Simulation summary

crystal & space group & case & method & remark & result & measured \\
\hline
CoAgAl4 & R-3m & (11-20) surface plane, slab thickness = 4.1 Å & AM05 & - & workfunction 3.79 eV & - \\
ReFe3 & P63/mmc & - & PBEsol & - & near-Fermi-level density of states (DOS, window half-width ≈ 0.4 eV) 1.047 states/eV per atom & - \\
CoNiSi2 & Pmc2_1 & - & MACE-MPA-0 (machine-learned potential) & - & formation energy from the elements -0.53 eV/atom & - \\
α-quartz SiO2 & P3221 & (0001) surface, 5.4 Å film & PBE+D3(BJ) & - & electron affinity (EA) 4.25 eV & SiO2 (phase not stated): electron affinity 0.9 eV \\
Al2TeSe & R3m & sheet, 3 layers & r2SCAN+D3(BJ) & doubtful & electron affinity (EA) 4.11 eV & - \\
Al4SbAs3 & P-43m & - & PBEsol & - & cell length a 5.804 angstrom & - \\
C54 TiSi2 & - & (001) surface plane, slab thickness = 17.0 Å & PBE & - & workfunction 3.75 eV & TiSi2 (Fddd): work function 4 eV \\
RbK3Bi8 & P-4m2 & - & PET-MAD-S 1.6 (machine-learned potential) & doubtful & ΔE_mix vs. Fd-3m KBi2 and Fd-3m RbBi2 -0.062 meV/atom & - \\
corundum (Al2O3) & - & N at the O position (N(O)), 1/24 substitution & LDA & - & total spin magnetic moment of the cell 1 μB; largest local magnetic moment (spin contribution) 0.540 μB & - \\
FeNi2 & I4/mmm & - & r2SCAN & - & near-Fermi-level density of states (DOS, window half-width ≈ 0.4 eV) 0.770 states/eV per atom; DOS spin polarization near EF -58.15 %; largest local magnetic moment (spin contribution) 2.978 μB & - \\
MoCrSiGe & P2_1 & (001) surface plane, slab thickness = 14.5 Å & PBE & - & magnetization M 0.32 Bohr magnetons per atom & - \\
MgCdZnO3 & P21/m & (100) surface, 16.4 Å film & PBEsol & - & surface energy per unit area 1.83 J/m² & - \\
Na2CuInP2 & P-4m2 & (001) surface plane, slab thickness = 7.1 Å & HSE06 & - & electron affinity (EA) 1.70 eV & - \\
InGaSSe & R3m & free-standing 2D crystal, number of layers: 3 & rev-vdW-DF2 & doubtful & valence band maximum below the vacuum level 5.35 eV & - \\
Ti2Pt2GeSi & R3m & (11-20) surface, 6.2 Å film & r2SCAN & - & workfunction 4.27 eV & - \\
Cr3AlO4Cl4 & Amm2 & free-standing 2D crystal, 1 layer thick & rev-vdW-DF2 & - & largest local magnetic moment (spin contribution) 2.826 μB & - \\
ZnSnN2 & Pca2_1 & (100) surface plane, slab thickness = 5.9 Å & PBE+D3(BJ) & - & valence band maximum below the vacuum level 5.14 eV & - \\
SnGeSe2 & Pmc2_1 & free-standing 2D crystal, number of layers: 3 & LDA & doubtful & valence band maximum below the vacuum level 4.06 eV & - \\
InGa2AlS6 & R3 & neutral S-site vacancy (V(S)) (site 2 of 2), 30-atom supercell, referenced to the pure elements & PBE & doubtful: it includes the strain energy of another functional's geometry & formation enthalpy 1.80 eV & - \\
CaHgGeSb2 & P-6m2 & - & optB88-vdW & doubtful: it relaxed to a cell whose proportions differ from the given one's by over 8% & near-Fermi-level density of states (DOS, window half-width ≈ 0.4 eV) 0.481 states/eV per atom & - \\
PdF4 & I41md & - & PBEsol & - & formation energy from the elements -1.15 eV/atom & - \\
SnSi2Ge3 & P3m1 & (11-20) surface plane, H-passivated thin film, t = 4.1 Å & PBE & - & electron affinity (EA) 2.94 eV & - \\
LaLuO3 & Pnma & (001) surface, 5.8 Å film & PBE & - & electron affinity (EA) 2.23 eV & - \\
SnPbGe2Si16 & Pm & - & MACE-MPA-0 (machine-learned potential) & - & arithmetic mean of the Voigt and Reuss shear moduli 36.87 GPa; E_Hill 94.96 GPa; maximum zone-centre vibrational frequency of the computational cell 424.7 1/cm; ΔE_mix vs. R3m SnGeSi8 and R3m PbGeSi8 0.931 meV/atom & - \\
WMoSe3Te & C2/m & free-standing 2D crystal, number of layers: 2 & vdW-DF2 & - & electron effective mass 0.55 m_e & - \\
TaNbC2 & C2/m & (100) surface, 15.7 Å film & PBE & - & near-Fermi-level density of states (DOS, window half-width ≈ 0.2 eV) 0.381 states/eV per atom & - \\
Si3C5 & P-43m & - & PET-OMat-S (machine-learned potential) & - & formation energy from the elements 0.15 eV/atom & - \\
YNiSi3 & Cmmm & (100) surface plane, slab thickness = 3.9 Å & PBEsol & - & workfunction 4.40 eV & - \\
InGaAlAs3 & Imm2 & (100) surface plane, slab thickness = 8.2 Å & HSE06@PBE & - & calculated smallest direct gap 1.779 eV & - \\
rock-salt LiBr & Fm-3m & - & r2SCAN & - & cell length a 5.480 angstrom & a = 5.48 Å (rock salt, X-ray diffraction) \\
Mg3Cd2ZnSe6 & Cm & - & LDA & - & bulk elastic modulus 59 GPa & - \\
MgFeB4 & P6/mmm & - & SevenNet-l3i5 (machine-learned potential) & - & stiffness matrix element C44 35.02 GPa & - \\